Simulation summary

α-quartz SiO₂ (space group P3₂21), Cu(Si), net spin 4 μB at charge +1 and 3 μB at charge 0 / HSE06 hybrid DFT (remark: the same atoms are lower as another defect; the carrier changes its orbital on the way; a real capture probably passes through an excited state; such barriers missed their lab check, and real ones can be far lower) / Marcus capture barrier (hole capture at charge 0): 0.05 eV
monoclinic ZrO₂, Os(Zr), net spin 2 μB at charge +2 and 3 μB at charge +1 / DD-r²SCAN (remark: a lower electronic state was found; the carrier changes its orbital on the way; such barriers missed their lab check, and real ones can be far lower) / Marcus capture barrier (electron capture at charge +2): 1.38 eV
4H-SiC, Tiᵢ, net spin 2 μB at charge +2 and 3 μB at charge +1 / r2SCAN meta-GGA (remark: such barriers missed their lab check, and real ones can be far lower) / Marcus capture barrier (electron capture at charge +2): 0.47 eV / Marcus capture barrier (hole capture at charge +1): 1.02 eV
polar orthorhombic HfO₂ (space group Pca2₁), V(Hf), net spin 0 μB at charge 0 and 1 μB at charge -1 / HISS (remark: the same atoms are lower as another defect; a lower electronic state was found; the carrier changes its orbital on the way; one vibration describes it poorly; such barriers missed their lab check, and real ones can be far lower) / Marcus capture barrier (electron capture at charge 0): 0.07 eV / classical capture barrier from the configuration-coordinate curves (hole capture at charge -1): 0.40 eV / Marcus capture barrier (hole capture at charge -1): 0.19 eV